Simulation summary

Compound & Space group & Theory & Volume [Å³ per atom] \\
\hline
NiO$_6$PrSm$_2$ & No. 36 & PBE+U & 15 \\
Ga$_3$P$_5$Sb$_2$ & No. 160 & PET-OMAD-S (machine-learned potential) & 21 \\